Calculated properties

When O diffusing along the (10-12)[1-210] STGB of hcp Ru is calculated with GGA-PBEsol (remark: the same calculation in r2SCAN missed its lab check), the O interstitial migration barrier along [1-210] is 0.83 eV and the O interstitial migration barrier along [10-1-1] is 2.40 eV. We ran RPBE on GB diffusion of O in the Σ5 (310)[001] symmetric tilt GB of fcc Rh (remark: the same calculation in r2SCAN missed its lab check) and found that its O interstitial migration barrier along [001] is 0.62 eV and its O interstitial migration barrier along [1-30] is 0.61 eV.